{"formula": "germanium (100) surface, initially bare with p(2×2) buckled dimers, with 6.3 × 10¹⁴ O atoms/cm² adsorbed", "case": "removal of one surface atom as Ge(g), 1.28 nm² surface cell", "xc": "r2SCAN+rVV10", "remark": "not checked against measurements; a rebuilt layer, which a real surface needn't reach; an upper bound", "removal energy (at the easiest site found, with any ligands taken from the surface) [eV]": 5.01}